First-principles data

SCAN gives BaRuAs (barium ruthenium arsenide) (P4/nmm) (+1% biaxial strain parallel to (001)) a near-Fermi-level density of states (DOS, window half-width ≈ 0.2 eV) of 0.595 states/eV per atom.

DFT (r2SCAN) predicts that La5Ga (Cmmm) has a near-Fermi-level density of states (DOS, window half-width ≈ 0.2 eV) of 1.195 states/eV per atom, a direction-averaged ω_p of 3.545 eV and an orientation-averaged ρλ product of 15.79 10⁻¹⁶ Ω m².